Simulation summary

Cd3HgSe4 (Pmc21), (110) surface, 11.3 Å film / vdW-DF-cx (remark: doubtful: it includes the strain energy of another functional's geometry) / surface energy: 0.35 J/m2
CaRuSn (P4/nmm), (100) surface, 11.3 Å film / HSE06 (remark: doubtful: it includes the strain energy of another functional's geometry) / surface energy: 1.26 J/m2
BaScAgS2Se(110) (Cmcm), d_slab = 11.5 Å / HSE06 / surface energy: 0.38 J/m2
Ca8Y(001) (I4/mmm), d_slab = 10.9 Å / HSE06 (remark: doubtful: it includes the strain energy of another functional's geometry) / surface energy: 0.50 J/m2
Ni2B(110) (Fm-3m), d_slab = 8.5 Å / HSE06 (remark: doubtful: it includes the strain energy of another functional's geometry) / surface energy: 2.07 J/m2
SrCO3(110) (Ama2), d_slab = 8.0 Å / HISS (remark: doubtful: it includes the strain energy of another functional's geometry) / surface energy: 0.47 J/m2
Zr3Rh2AuAl3(10-10) (P-62m), d_slab = 12.5 Å / MS-B86bl (remark: doubtful: it includes the strain energy of another functional's geometry) / surface energy: 2.07 J/m2
LaAg4Al2(100) (I4/mmm), d_slab = 3.5 Å / r²SCAN / surface energy: 1.17 J/m2
Sc4AuGa3(110) (P4/mmm), d_slab = 9.4 Å / r²SCAN / surface energy: 1.22 J/m2
Zr5RhZn4(110) (P4/mmm), d_slab = 9.4 Å / BEEF-vdW (remark: doubtful: it includes the strain energy of another functional's geometry) / surface energy: 1.69 J/m2
MgScNi(10-10) (P-62m), d_slab = 6.1 Å / LDA (remark: doubtful: it includes the strain energy of another functional's geometry) / surface energy: 1.40 J/m2
Ba2CaUO6 (P21/c), (010) surface, 9.1 Å film / mBEEF (remark: doubtful: it includes the strain energy of another functional's geometry) / surface energy: 1.03 J/m2
La3CoAl3Sn2 (P-62m), (10-10) surface, 6.4 Å film / vdW-DF-C09 (remark: doubtful: it includes the strain energy of another functional's geometry) / surface energy: 1.16 J/m2
Ti4RuFe3(110) (P4/mmm), d_slab = 6.3 Å / r²SCAN (remark: doubtful) / surface energy: 2.49 J/m2
TiRhAs(110) (F-43m), d_slab = 6.2 Å / SevenNet-0 (machine-learned potential) / surface energy: 1.13 J/m2
Ta5WC6 (C2/m), (100) surface, 14.1 Å film / optPBE-vdW (remark: doubtful: it includes the strain energy of another functional's geometry) / surface energy: 3.19 J/m2
BaIrRh2In4(10-10) (R-3m), d_slab = 3.9 Å / HSE06 (remark: doubtful: it includes the strain energy of another functional's geometry) / surface energy: 0.99 J/m2
YScInN3(010) (Pmmn), d_slab = 9.4 Å / r²SCAN / surface energy: 1.02 J/m2
Sc3Ru2Ni(110) (P4/mmm), d_slab = 4.5 Å / HSE06 (remark: doubtful: it includes the strain energy of another functional's geometry) / surface energy: 1.93 J/m2
Cu2SnTe3 (Imm2), (010) surface, 12.9 Å film / MS-B86bl (remark: doubtful: it includes the strain energy of another functional's geometry) / surface energy: 0.20 J/m2
LiI(110) (Fm-3m), d_slab = 8.4 Å / r2SCAN+rVV10 / surface energy: 0.29 J/m2
ScZn2(10-10) (P6_3/mmc), d_slab = 9.0 Å / HSE06 (remark: doubtful: it includes the strain energy of another functional's geometry) / surface energy: 1.28 J/m2
Li2TeF6(10-11) (P-31m), d_slab = 9.6 Å / LDA (remark: doubtful: it includes the strain energy of another functional's geometry) / surface energy: 0.49 J/m2
Ta2V2C3(001) (C2/m), d_slab = 10.0 Å / r2SCAN+SOC (remark: doubtful: it includes the strain energy of another functional's geometry) / surface energy: 2.39 J/m2
Pt2Pd2Ni5(100) (C2/m), d_slab = 20.8 Å / N12 (remark: doubtful: it includes the strain energy of another functional's geometry) / surface energy: 2.12 J/m2
Cu3Au-type VPt3(311), d_slab = 3.5 Å / MEAM (force field) / surface energy: 2.38 J/m2
Sc2NiAs(010) (Amm2), d_slab = 3.7 Å / LDA (remark: doubtful: it includes the strain energy of another functional's geometry) / surface energy: 1.67 J/m2
La2AsSe(001) (I4_1/amd), d_slab = 9.1 Å / rev-vdW-DF2 (remark: doubtful: it includes the strain energy of another functional's geometry) / surface energy: 0.73 J/m2
AgBi2S3F (P21/m), (010) surface, 9.8 Å film / r²SCAN / surface energy: 0.35 J/m2
BaIn4Bi2 (P42/mnm), (100) surface, 9.1 Å film / LDA (remark: doubtful: it includes the strain energy of another functional's geometry) / surface energy: 0.49 J/m2
V6Mo2Mn(010) (C2/m), d_slab = 8.5 Å / r2SCAN+rVV10 / surface energy: 3.12 J/m2
CaRu2C2(100) (I4/mmm), d_slab = 7.5 Å / GGA-PBEsol / surface energy: 1.72 J/m2